Computed values

PET-OMat-S (machine-learned potential) run on C11b Ti2Pd, Ag substituting for Pd (Ag_{Pd}), 1 in 9 finished: energy of substitution = 1.44 eV
BEEF-vdW run on A15 Ta3Au, Co substituting for Au (Co_{Au}), 1 in 8 (remark: doubtful: it includes the strain energy of another functional's geometry) finished: energy of substitution = -0.38 eV